{"formula": "Mo(PhEt)2/purge/H₂O/purge sequence for thermal Mo ALD on Mo(110)", "case": "doses: 10 Pa for 2 s then 100 Pa for 10 s, with 5 s purges, PhEt: ethylbenzene", "xc": "a mean-field microkinetic model on rev-vdW-DF2 (worse than guessing on published processes)", "remark": "this model missed its lab check; the model has no sink for the precursor's carbon, so any that stays limits growth; saturation is unsure, as dense layers rebuild the surface; no growth of Mo, with solid C favoured; that may be false, as this functional puts deposition too far uphill", "net Mo growth per cycle (200 °C) [atoms/nm²]": 0.00}